Calculated properties

PBEsol on HSE06 geometries gives the (Si(Hf)–Sc(Hf)) defect complex in polar orthorhombic HfO2 (Pca21, no. 29) (charge -2, spin 1/2, about C1 symmetry, nucleus: Hf with 7 O at 2.09 to 2.23 Å, 3.32 Å from the atom with the most spin) (remark: the electron may be partly the host's own; the isotropic part lacks core polarization) an isotropic component of the ¹⁷⁷Hf hyperfine tensor of 10.1 MHz and an axial part (A∥ − A_iso)/2 of the ¹⁷⁷Hf hyperfine tensor of 0.73 MHz.